DFT results

Crystal & Space group & Method & Remark & Magnetic moment per atom [μB per atom] \\
\hline
CuZnAs & F-43m & DFT-HSE06 & - & 0.00 \\
CaS2 & I4/mcm & r²SCAN+D3 & - & 0.00 \\
LiCoNbSe4 & P3m1 & DFT-r2SCAN & - & 0.00 \\
Cu$_{2}$RbTe$_{2}$ & I4/mmm & DFT-PBEsol & - & 0.00 \\
Ti$_{2}$Cs$_{2}$O$_{5}$ & C2/m & DFT-HSE06 & - & 0.00 \\
In$_{2}$IBr & Amm2 & r²SCAN+rVV10 & - & 0.00 \\
V2ZnC & P63/mmc & DFT-r2SCAN & - & 0.00 \\
GaNiBaNa & Cmcm & DFT-r2SCAN & the magnetic order is undecided & 0.04 \\
Na2NiP2 & Cmcm & DFT-r2SCAN & - & 0.00 \\
Ir$_{5}$Mg$_{2}$B$_{2}$As & P4/mbm & DFT-r2SCAN & - & 0.00 \\
SrHgSn & P63mc & r²SCANh & - & 0.00 \\
CsIn3GaAs2 & Imm2 & DFT-r2SCAN & - & 0.00 \\